Simulation summary

When the (010) surface of HfTi3N2 in Amm2 (6.9 Å film) is calculated with r²SCAN, the electronic density of states near the Fermi level (within about 0.2 eV) is 0.709 states/eV per atom.
When a 2D sheet of rhombohedral CrPI in R3m (3 monolayers) is calculated with rev-vdW-DF2, the electronic density of states near the Fermi level (within about 0.2 eV) is 0.614 states/eV per atom, the spin polarisation in the vicinity of the Fermi level is 98.68 % and the maximum local spin moment is 2.364 μB.
When monoclinic Cr3Se4 in C2/m is calculated with PBE, the electronic density of states near the Fermi level (within about 0.2 eV) is 0.322 states/eV per atom, the spin polarisation in the vicinity of the Fermi level is 84.67 % and the maximum local spin moment is 3.208 μB. In experiments on it, the ordered moment is 3 μB (for Cr, 4.2 K, Cr II site).
We ran r²SCAN on the (11-20) face of rhombohedral CoCuSi4 in R-3m (7.8 Å thick layer) (remark: doubtful) and found that its electronic density of states near the Fermi level (within about 0.2 eV) is 0.294 states/eV per atom.
When a sheet of FeI2 in P-3m1 (2 layers) is calculated with r²SCAN (remark: not the ground state), the electronic density of states near the Fermi level (within about 0.2 eV) is 0.891 states/eV per atom, the spin polarisation in the vicinity of the Fermi level is -100 % and the maximum local spin moment is 3.505 μB.
We ran PBEsol+D3 on the (1 1 1) face of fluorite-type AuGa2 (10.5 Å thick layer) and found that its electronic density of states near the Fermi level (within about 0.2 eV) is 0.438 states/eV per atom.
We ran r²SCAN+D3(BJ) on fluorite-type Al2Cu in Fm-3m and found that its electronic density of states near the Fermi level (within about 0.2 eV) is 0.269 states/eV per atom and its average Fermi velocity is 11.86 10⁵ m/s.
We ran PBE on tetragonal WMoGe2Si2 in P4mm and found that its electronic density of states near the Fermi level (within about 0.2 eV) is 0.165 states/eV per atom, its GH is 157.2 GPa, its E_VRH is 369.1 GPa, its c11 is 359.1 GPa, its c12 is 109.8 GPa and its c13 is 89.07 GPa.
We ran PBE on the (1 1 0) face of tetragonal Ru2PtNi in P4mm (3.8 Å thick layer) and found that its electronic density of states near the Fermi level (within about 0.2 eV) is 1.566 states/eV per atom.
When the (1 0 0) face of MnP-type IrSi (11.1 Å thick layer) is calculated with r²SCAN, the electronic density of states near the Fermi level (within about 0.2 eV) is 0.580 states/eV per atom.
When the (0 0 1) face of B20 NiSi in P2_13 (6.7 Å thick layer) is calculated with PBEsol, the electronic density of states near the Fermi level (within about 0.2 eV) is 0.379 states/eV per atom.
We ran WC on a thin film exposing the (10-10) face of Ti (approximately 11 Å thick, with Ta on the outermost Ti sites) and found that its electronic density of states near the Fermi level (within about 0.2 eV) is 1.284 states/eV per atom.
When the (11-20) face of hexagonal WMo2C3 in P-6m2 (5.8 Å thick layer) is calculated with r²SCAN, the electronic density of states near the Fermi level (within about 0.2 eV) is 0.527 states/eV per atom.
When the (010) surface of Ag2CuSb in Pmn21 (10.3 Å film) is calculated with PBEsol, the electronic density of states near the Fermi level (within about 0.2 eV) is 0.295 states/eV per atom.
When the (10-10) surface of ZrTiN2 in R-3m (5.4 Å film) is calculated with PBE, the electronic density of states near the Fermi level (within about 0.2 eV) is 0.560 states/eV per atom.
When the (1 1 0) face of monoclinic TiMoNi4 in C2/m (10.1 Å thick layer) is calculated with PBE, the electronic density of states near the Fermi level (within about 0.2 eV) is 0.834 states/eV per atom.